According to PBEsol, PtCaSb (Pnma) (r2SCAN-relaxed structure, b < a < c) has an average Fermi velocity of 5.51 ×10⁵ m/s.
At the PBEsol level, LuB12 (Fm-3m) (r2SCAN lattice parameters and atomic positions) shows an average Fermi velocity of 10.6 ×10⁵ m/s.
At the LAK level, OsLaGe3 (I4mm) (r2SCAN lattice parameters and atomic positions) shows an average Fermi velocity of 5.78 ×10⁵ m/s.
At the r²SCAN + SOC level, Pd2SrAs2 (I4/mmm) (r2SCAN lattice parameters and atomic positions) shows an average Fermi velocity of 6.98 ×10⁵ m/s.
According to r2SCAN, PdHfGe (P21/m) (r2SCAN-relaxed structure, b < a < c) has an average Fermi velocity of 3.19 ×10⁵ m/s.
At the LAK level, famatinite-type Cu3AsSe4 (r2SCAN lattice parameters and atomic positions) shows an average Fermi velocity of 3.36 ×10⁵ m/s.
At the r2SCAN level, InRhLu (Pnma) (r2SCAN-relaxed structure, b < a < c) shows an average Fermi velocity of 5.46 ×10⁵ m/s.
According to r²SCAN + SOC, ZrTiAs (I4/mmm) (r2SCAN structure) has an average Fermi velocity of 4.53 ×10⁵ m/s.
At the PBEsol level, C15 ScAl2 (Fd-3m) (r2SCAN lattice parameters and atomic positions) shows an average Fermi velocity of 4.44 ×10⁵ m/s.
According to LAK, ScGe2 (Cmcm) (at the r2SCAN equilibrium geometry, lattice constants ordered c < a < b) has an average Fermi velocity of 8.38 ×10⁵ m/s.
At the r2SCAN level, Zr2Si (I4/mcm) (r2SCAN lattice parameters and atomic positions) shows an average Fermi velocity of 4.98 ×10⁵ m/s.
According to LAK, Sn2Ni2La (I4/mmm) (r2SCAN lattice parameters and atomic positions) has an average Fermi velocity of 5.39 ×10⁵ m/s.